Relaxed structures from a DFT study of N on Si's site at the C core of the 90° Shockley partial in SiC (F-43m)

They can include metastable forms and reference structures, such as a clean host or a free molecule. Learned potentials proposed many of the starting structures, and made any amorphous part.

The defect in the dipole's cell (C288NSi287, charge -1), relaxed in r2SCAN:
576
Lattice="15.0888 -15.1411 0.0158 16.9147 15.1411 -0.0209 0 0 12.3218" pbc="T T T"
C 15.722 -12.925 0.016
Si 17.47 -12.286 0.015
C 17.403 -10.4 0.009
Si 13.857 -9.765 0.01
C 8.451 -7.892 0.015
C 13.83 -7.874 0.006
Si 15.612 -7.25 0.006
C 15.636 -5.363 0.003
Si 22.673 -4.788 0.012
Si 6.6 -4.705 0.012
Si 17.423 -4.737 0.002
C 22.688 -2.93 0.002
C 6.523 -2.811 0.008
C 27.795 -2.833 0.042
Si 2.874 -2.202 0.016
Si 14.026 -2.193 0
Si 29.534 -2.208 0.019
C 2.62 -0.313 0.039
C 14.288 -0.309 0.001
C 29.334 -0.314 0.003
Si 0.818 0.323 0.016
Si 6.055 0.358 0.02
C 16.286 2.213 -0.005
Si 23.615 2.65 0.025
Si 18.099 2.829 -0.006
Si 12.827 2.911 -0.003
C 23.594 4.614 0.026
C 18.163 4.725 -0.003
C 12.867 4.78 0.002
Si 19.966 5.33 0.003
Si 25.375 5.319 0.002
Si 14.631 5.39 0
C 19.973 7.236 0
C 9.337 7.259 -0.005
C 14.632 7.271 0.005
Si 11.092 7.894 0.018
Si 16.399 7.893 -0.001
Si 21.764 7.862 0.006
C 11.055 9.77 0.047
C 16.357 9.782 0
C 21.734 9.772 -0.003
Si 12.796 10.412 0.02
Si 18.125 10.405 -0.004
C 18.027 12.297 -0.007
Si 24.38 -2.222 0.14
Si 10.913 0.509 0.137
N 24.534 -0.352 0.237
C 25.202 0.349 1.206
Si 8.815 0.509 1.166
C 9.405 -2.735 1.449
C 20.039 -10.369 1.531
Si 16.517 -9.771 1.549
C 11.142 -7.875 1.547
C 16.49 -7.889 1.545
C 21.778 -7.878 1.535
Si 18.258 -7.259 1.543
Si 23.545 -7.268 1.548
Si 12.938 -7.243 1.548
C 18.271 -5.389 1.541
C 7.549 -5.31 1.547
C 12.962 -5.346 1.547
Si 20.042 -4.774 1.544
Si 9.364 -4.665 1.508
Si 14.767 -4.725 1.545
C 20.098 -2.924 1.536
C 14.866 -2.834 1.545
Si 16.688 -2.205 1.537
Si 11.333 -2.148 1.525
C 22.085 -0.531 1.492
C 16.932 -0.321 1.524
C 26.586 -0.237 1.543
Si 18.782 0.284 1.5
Si 30.183 0.332 1.539
C 24.723 1.841 1.487
C 3.27 2.226 1.538
C 13.65 2.229 1.537
C 18.987 2.181 1.522
C 8.454 2.323 1.466
Si 20.844 2.751 1.522
Si 26.414 2.78 1.544
Si 4.991 2.903 1.518
Si 15.432 2.854 1.536
Si 10.204 2.957 1.523
C 15.498 4.745 1.538
C 20.869 4.672 1.533
C 26.293 4.685 1.536
C 10.222 4.807 1.535
Si 6.704 5.408 1.506
Si 11.988 5.403 1.539
Si 17.282 5.364 1.536
C 22.681 7.212 1.542
C 11.982 7.27 1.548
C 17.291 7.259 1.538
Si 13.74 7.898 1.543
Si 19.075 7.879 1.537
C 13.7 9.781 1.546
C 19.04 9.779 1.537
Si 15.453 10.41 1.539
Si 20.822 10.417 1.535
C 15.36 12.299 1.534
Si 17.104 12.934 1.531
C 16.892 14.827 1.529
C 13.074 -12.917 1.557
Si 14.835 -12.288 1.558
C 14.752 -10.401 1.552
Si 11.168 -9.783 1.553
Si 7.549 -7.249 1.557
C 23.528 -5.418 1.554
Si 25.249 -4.734 1.608
C 3.825 -2.823 1.559
Si 21.866 -2.299 1.556
Si 5.609 -2.151 1.571
Si 26.879 -2.191 1.58
C 5.341 -0.262 1.617
C 11.752 -0.295 1.587
Si 3.487 0.34 1.57
Si 13.498 0.335 1.556
Si 22.685 5.265 1.554
C 25.173 -2.828 1.683
C 9.091 -0.277 2.892
Si 8.598 -2.105 3.021
Si 21.423 0.184 2.985
Si 7.585 2.951 3.015
C 7.585 4.804 3.041
C 15.728 -12.926 3.099
Si 17.476 -12.288 3.098
C 12.08 -10.399 3.095
C 17.404 -10.406 3.089
Si 13.855 -9.768 3.092
Si 19.157 -9.763 3.082
C 8.449 -7.902 3.092
C 13.83 -7.878 3.088
C 19.13 -7.897 3.082
Si 15.611 -7.253 3.086
Si 20.893 -7.277 3.08
Si 10.24 -7.234 3.084
C 15.636 -5.366 3.084
C 20.888 -5.431 3.084
C 10.253 -5.305 3.071
Si 22.65 -4.835 3.098
Si 6.651 -4.65 3.092
Si 12.076 -4.701 3.086
Si 17.421 -4.739 3.081
C 22.624 -3.031 3.101
C 17.511 -2.856 3.079
C 12.155 -2.802 3.095
C 27.82 -2.842 3.086
C 6.643 -2.678 3.093
Si 2.866 -2.205 3.093
Si 14.016 -2.187 3.088
Si 19.309 -2.239 3.071
C 19.547 -0.357 3.063
C 2.629 -0.312 3.093
C 14.288 -0.302 3.108
C 29.325 -0.308 3.061
Si 0.831 0.323 3.083
Si 16.103 0.322 3.079
Si 27.501 0.339 3.088
Si 10.863 0.352 3.089
C 21.732 2.085 3.06
C 11.018 2.245 3.057
C 16.292 2.213 3.071
C 27.318 2.219 3.105
C 5.83 2.349 3.07
Si 23.634 2.526 3.104
Si 18.106 2.827 3.061
Si 12.793 2.867 3.071
Si 29.084 2.852 3.086
C 23.607 4.557 3.071
C 18.168 4.727 3.069
C 12.846 4.751 3.077
Si 19.973 5.332 3.067
Si 25.374 5.301 3.079
Si 9.345 5.414 3.069
Si 14.619 5.376 3.076
C 19.983 7.246 3.073
C 9.336 7.267 3.076
C 14.624 7.261 3.079
Si 11.095 7.888 3.083
Si 16.394 7.887 3.077
Si 21.78 7.875 3.074
C 11.067 9.752 3.096
C 16.353 9.777 3.077
C 21.764 9.809 3.073
Si 12.802 10.406 3.081
Si 18.121 10.403 3.075
C 18.022 12.294 3.071
Si 14.455 12.94 3.069
Si 6.018 0.498 3.219
Si 24.258 -2.246 3.313
C 23.704 -0.724 4.233
Si 8.109 0.511 4.252
C 22.203 -0.53 4.509
C 8.444 2.321 4.55
C 13.07 -12.927 4.646
Si 14.831 -12.295 4.642
C 14.749 -10.405 4.634
C 20.036 -10.369 4.631
Si 11.162 -9.776 4.634
Si 16.514 -9.774 4.63
C 11.144 -7.87 4.625
C 16.488 -7.891 4.627
C 21.778 -7.885 4.619
Si 7.548 -7.25 4.629
Si 18.257 -7.26 4.622
Si 23.544 -7.276 4.635
Si 12.938 -7.244 4.626
C 18.27 -5.389 4.623
C 23.538 -5.431 4.641
C 7.548 -5.314 4.63
C 12.965 -5.349 4.622
Si 20.042 -4.78 4.621
Si 9.36 -4.667 4.622
Si 14.768 -4.727 4.623
C 20.088 -2.923 4.625
C 3.806 -2.842 4.626
C 14.869 -2.839 4.622
C 9.396 -2.737 4.619
Si 21.853 -2.35 4.63
Si 26.942 -2.258 4.638
Si 5.574 -2.153 4.63
Si 11.289 -2.15 4.65
Si 16.683 -2.206 4.616
C 26.736 -0.369 4.594
C 16.922 -0.321 4.616
Si 13.433 0.347 4.643
Si 18.738 0.298 4.586
Si 30.188 0.32 4.609
C 3.263 2.224 4.628
C 13.638 2.232 4.616
C 18.969 2.192 4.599
Si 20.817 2.775 4.585
Si 26.365 2.811 4.647
Si 4.987 2.906 4.623
Si 10.199 2.91 4.595
Si 15.43 2.851 4.609
C 15.495 4.743 4.615
C 20.861 4.686 4.603
C 26.296 4.712 4.626
C 10.218 4.776 4.604
Si 22.679 5.269 4.605
Si 6.704 5.401 4.593
Si 11.982 5.392 4.617
Si 17.282 5.361 4.61
C 22.68 7.214 4.607
C 11.977 7.263 4.624
C 17.289 7.255 4.615
Si 13.738 7.891 4.619
Si 19.073 7.874 4.613
C 13.699 9.771 4.618
C 19.035 9.772 4.613
Si 15.452 10.406 4.617
Si 20.815 10.407 4.611
C 15.361 12.296 4.61
Si 17.107 12.931 4.611
C 16.91 14.826 4.605
Si 25.29 -4.804 4.671
C 25.284 -2.977 4.703
C 5.166 -0.289 4.685
C 11.569 -0.264 4.692
Si 3.424 0.33 4.654
C 24.599 2.096 4.714
Si 24.98 0.229 5.036
C 7.827 -0.287 5.962
Si 19.307 -2.231 6.149
Si 8.316 -2.141 6.094
C 19.577 -0.347 6.112
Si 21.432 0.23 6.051
Si 16.086 0.324 6.146
Si 27.567 0.264 6.13
C 21.69 2.137 6.126
C 5.881 2.251 6.147
Si 18.096 2.833 6.14
Si 7.594 2.934 6.102
C 7.583 4.788 6.127
Si 19.966 5.333 6.146
Si 9.347 5.393 6.145
C 15.726 -12.928 6.183
Si 17.471 -12.287 6.179
C 12.066 -10.411 6.176
C 17.403 -10.401 6.171
Si 13.846 -9.775 6.174
Si 19.155 -9.745 6.164
C 8.446 -7.887 6.175
C 13.824 -7.882 6.169
C 19.136 -7.876 6.163
Si 15.608 -7.254 6.167
Si 20.905 -7.257 6.159
Si 10.242 -7.241 6.164
C 15.633 -5.365 6.166
C 20.918 -5.393 6.163
C 10.267 -5.328 6.151
Si 22.693 -4.787 6.179
Si 6.6 -4.705 6.169
Si 12.084 -4.712 6.162
Si 17.421 -4.737 6.161
C 17.51 -2.851 6.162
C 22.734 -2.923 6.183
C 27.835 -2.898 6.179
C 6.522 -2.812 6.167
C 12.184 -2.82 6.16
Si 24.489 -2.256 6.246
Si 2.874 -2.205 6.178
Si 14.022 -2.193 6.161
C 2.624 -0.315 6.204
C 14.283 -0.308 6.161
C 29.369 -0.33 6.151
Si 0.824 0.32 6.183
Si 6.054 0.356 6.181
C 16.284 2.215 6.151
C 27.285 2.162 6.181
C 11.075 2.354 6.151
Si 23.546 2.733 6.187
Si 29.058 2.834 6.168
Si 12.827 2.912 6.156
C 18.163 4.728 6.151
C 23.563 4.66 6.167
C 12.866 4.782 6.16
Si 25.359 5.324 6.16
Si 14.63 5.391 6.157
C 9.338 7.243 6.154
C 19.973 7.237 6.153
C 14.629 7.272 6.162
Si 11.096 7.869 6.175
Si 16.398 7.891 6.158
Si 21.765 7.86 6.151
C 11.07 9.726 6.199
C 16.355 9.78 6.159
C 21.734 9.77 6.15
Si 12.81 10.375 6.167
Si 18.124 10.403 6.156
C 18.027 12.294 6.155
Si 14.461 12.916 6.157
Si 10.913 0.508 6.296
C 25.122 -0.469 6.834
Si 8.816 0.507 7.326
C 9.404 -2.733 7.609
C 26.609 -0.474 7.551
C 22.138 -0.392 7.626
C 8.454 2.32 7.627
C 13.068 -12.932 7.719
Si 14.828 -12.295 7.719
C 14.748 -10.405 7.713
C 20.037 -10.372 7.692
Si 11.138 -9.802 7.714
Si 16.514 -9.771 7.71
C 11.132 -7.885 7.708
C 16.491 -7.886 7.706
C 21.776 -7.887 7.696
Si 12.93 -7.251 7.709
Si 18.262 -7.252 7.703
Si 23.544 -7.29 7.706
Si 7.547 -7.237 7.715
C 23.533 -5.45 7.714
C 12.959 -5.35 7.708
C 18.282 -5.374 7.701
C 7.548 -5.303 7.707
Si 20.058 -4.758 7.699
Si 9.364 -4.662 7.669
Si 14.764 -4.727 7.706
C 20.127 -2.877 7.693
C 3.824 -2.826 7.72
C 14.861 -2.835 7.708
Si 21.905 -2.286 7.695
Si 26.939 -2.32 7.727
Si 5.609 -2.153 7.732
Si 16.678 -2.204 7.698
Si 11.332 -2.147 7.686
C 11.751 -0.294 7.748
C 16.911 -0.318 7.688
Si 3.487 0.338 7.734
Si 13.495 0.336 7.717
Si 18.734 0.304 7.658
Si 30.176 0.315 7.698
C 3.272 2.223 7.7
C 13.65 2.231 7.698
C 18.962 2.195 7.682
Si 26.274 2.726 7.71
Si 20.801 2.791 7.679
Si 4.992 2.901 7.68
Si 15.433 2.856 7.696
Si 10.205 2.954 7.684
C 15.498 4.747 7.698
C 20.855 4.699 7.693
C 26.253 4.667 7.698
C 10.222 4.801 7.697
Si 22.662 5.315 7.707
Si 6.702 5.401 7.667
Si 11.989 5.397 7.703
Si 17.284 5.365 7.695
C 22.673 7.24 7.7
C 11.982 7.261 7.716
C 17.291 7.259 7.699
Si 13.74 7.89 7.708
Si 19.076 7.878 7.697
C 13.7 9.767 7.715
C 19.04 9.777 7.698
Si 15.452 10.402 7.704
Si 20.822 10.414 7.695
C 15.361 12.288 7.701
Si 17.103 12.929 7.696
C 16.89 14.821 7.696
Si 25.272 -4.812 7.768
C 25.234 -2.974 7.833
C 5.341 -0.264 7.779
C 24.382 2.111 7.782
Si 23.883 0.232 7.988
C 9.091 -0.276 9.053
C 17.404 -10.405 9.249
Si 19.157 -9.762 9.242
C 13.826 -7.884 9.247
C 19.131 -7.893 9.242
Si 15.609 -7.254 9.245
Si 20.894 -7.276 9.237
Si 10.238 -7.229 9.244
C 15.637 -5.366 9.243
C 20.891 -5.424 9.24
C 10.253 -5.302 9.231
Si 22.656 -4.85 9.242
Si 12.076 -4.7 9.247
Si 17.424 -4.736 9.24
C 22.651 -3.031 9.233
C 17.516 -2.851 9.236
Si 19.307 -2.229 9.23
Si 8.598 -2.104 9.183
C 19.527 -0.341 9.208
C 29.278 -0.326 9.208
Si 0.825 0.321 9.246
Si 16.093 0.326 9.246
Si 21.328 0.25 9.169
Si 27.408 0.275 9.166
C 21.667 2.145 9.241
C 11.018 2.244 9.22
C 16.289 2.216 9.236
C 27.264 2.174 9.226
C 5.83 2.347 9.231
Si 18.099 2.834 9.233
Si 29.05 2.827 9.225
Si 7.585 2.948 9.176
Si 12.794 2.867 9.235
C 18.167 4.731 9.236
C 7.585 4.801 9.202
C 12.847 4.75 9.243
Si 19.97 5.34 9.24
Si 25.36 5.329 9.24
Si 9.346 5.407 9.232
Si 14.62 5.375 9.242
C 9.336 7.258 9.24
C 14.623 7.261 9.248
C 19.983 7.251 9.239
Si 16.394 7.886 9.242
Si 21.778 7.884 9.243
C 16.352 9.776 9.244
C 21.764 9.813 9.237
Si 18.12 10.401 9.239
C 18.02 12.292 9.236
Si 14.447 12.925 9.235
C 15.73 -12.927 9.256
Si 17.477 -12.288 9.257
C 12.063 -10.416 9.251
Si 13.845 -9.778 9.25
C 8.446 -7.885 9.254
Si 6.652 -4.646 9.255
C 27.822 -2.88 9.285
C 12.154 -2.801 9.256
C 6.644 -2.677 9.255
Si 2.865 -2.207 9.256
Si 14.013 -2.186 9.25
C 2.626 -0.314 9.257
C 14.283 -0.301 9.271
Si 10.864 0.353 9.251
Si 23.532 2.764 9.297
C 23.555 4.68 9.27
Si 11.097 7.875 9.261
C 11.069 9.732 9.289
Si 12.806 10.382 9.263
Si 24.327 -2.345 9.373
Si 6.019 0.497 9.381
C 23.796 -0.525 9.779
Si 8.11 0.511 10.414
C 22.284 -0.526 10.538
C 8.445 2.322 10.712
C 13.067 -12.928 10.784
Si 14.83 -12.296 10.791
C 14.748 -10.406 10.791
C 20.036 -10.367 10.791
Si 11.165 -9.772 10.789
Si 16.515 -9.773 10.789
C 11.145 -7.868 10.783
C 16.49 -7.888 10.786
C 21.777 -7.882 10.778
Si 18.259 -7.257 10.782
Si 23.544 -7.274 10.793
Si 7.548 -7.243 10.797
Si 12.939 -7.243 10.786
C 18.275 -5.381 10.781
C 23.53 -5.424 10.798
C 7.549 -5.309 10.794
C 12.966 -5.348 10.782
Si 20.048 -4.773 10.778
Si 25.269 -4.778 10.843
Si 9.361 -4.665 10.784
Si 14.77 -4.726 10.783
C 20.106 -2.904 10.769
C 3.807 -2.842 10.789
C 14.872 -2.838 10.781
C 9.397 -2.736 10.78
Si 21.874 -2.347 10.752
Si 5.574 -2.152 10.792
Si 16.687 -2.205 10.779
Si 26.915 -2.232 10.81
Si 11.289 -2.149 10.812
C 5.167 -0.289 10.847
C 16.925 -0.32 10.775
C 26.685 -0.335 10.77
Si 3.424 0.33 10.814
Si 13.433 0.348 10.808
Si 18.739 0.301 10.765
Si 30.151 0.32 10.758
C 24.584 2.147 10.813
C 3.263 2.225 10.787
C 13.638 2.231 10.78
C 18.964 2.194 10.775
Si 20.805 2.782 10.786
Si 26.368 2.825 10.78
Si 4.987 2.907 10.783
Si 10.199 2.911 10.758
Si 15.43 2.852 10.777
C 15.496 4.743 10.78
C 20.857 4.694 10.787
C 26.296 4.719 10.775
C 10.218 4.778 10.768
Si 22.666 5.304 10.808
Si 6.704 5.402 10.753
Si 11.983 5.392 10.785
Si 17.282 5.361 10.778
C 22.675 7.233 10.792
C 11.978 7.263 10.799
C 17.29 7.255 10.78
Si 13.738 7.893 10.793
Si 19.074 7.875 10.781
C 13.696 9.776 10.803
C 19.036 9.772 10.777
Si 15.45 10.409 10.786
Si 20.816 10.408 10.777
C 15.352 12.3 10.783
Si 17.101 12.932 10.776
C 16.886 14.826 10.765
C 25.22 -2.906 10.901
C 11.569 -0.264 10.855
Si 24.89 0.293 10.936
C 7.828 -0.286 12.124
C 19.617 -0.354 12.249
C 12.082 -10.394 12.331
Si 19.155 -9.745 12.323
C 19.135 -7.877 12.323
Si 20.902 -7.258 12.319
Si 10.246 -7.239 12.325
C 20.908 -5.396 12.321
C 10.269 -5.328 12.311
Si 12.086 -4.711 12.322
C 17.518 -2.851 12.317
C 12.186 -2.82 12.321
Si 19.322 -2.233 12.316
Si 8.317 -2.141 12.256
Si 21.558 0.182 12.263
Si 16.095 0.322 12.313
Si 27.545 0.334 12.284
C 21.747 2.103 12.295
C 27.336 2.214 12.304
C 5.882 2.254 12.307
C 11.075 2.355 12.313
Si 7.594 2.938 12.263
Si 29.094 2.856 12.308
C 7.584 4.794 12.287
Si 9.347 5.402 12.307
